Calculated properties

Crystal, Space group, Method, Remark, Calculated band gap E_g [eV]
CoSn2Br6, "C2/c, no. 15", r2SCAN+U+rVV10, -, 2.1
Ba2AlIr3O12, "R-3m, no. 166", HSE06, -, 0.7
Tl3GaCr2Te6, "C2/m, no. 12", HSE06, -, 0.0
Na2CaNiF6, "P21/c, no. 14", HSE06, -, 6.6
Ru2ZrSn, "Fm-3m, no. 225", HSE06, -, 0.5
In2GaI3, "Immm, no. 71", HSE06, -, 1.5
Cs3LaHo2Se6, C2/m, HSE06, 4f levels left out, 2.7
FeCo3Ge, Cmcm, r2SCAN, -, 0.0
anti-CdI2-type Ti2O, "P-3m1, no. 164", HSE06, -, 0.0
Ni7Pt4, P-1, HSE06, -, 0.0
Sr2EuReO6, "P21/c, no. 14", r2SCAN, -, 0.0
Sc2FeRh5B2, "P4/mbm, no. 127", r2SCAN, -, 0.0
Na3LiF4, "Cmmm, no. 65", HSE06, -, 9.0
C5H16CdCl2O9P2, "P-1, no. 2", HSE06, -, 6.2
Cs2UI5Cl, "I4mm, no. 107", HSE06, -, 2.7
Li2TcF6, "P-31m, no. 162", HSE06, -, 4.5